First-principles data

| Compound | Method | Zr-Si distance to the leaving ligand in the reactant [Å] | Total Wiberg-Mayer bond order to the leaving ligand | Relaxed force constant of the bond that breaks [N/m] | Bader charge on the leaving ligand in the reactant [e] | Electronic dissociation energy to unrelaxed fragments [kJ/mol] |
|---|---|---|---|---|---|---|
| gas-phase reaction Zr(SiH3)(OMe)3 → Zr(OMe)3 + SiH3 | PBE0-D3(BJ) | 2.775 | 0.84 | 102 | -0.50 | 278 |
| gas-phase reaction Zr(SiH3)Cl3 → ZrCl3 + SiH3 | PBE0-D3(BJ) | 2.726 | 0.92 | 114 | -0.31 | 243 |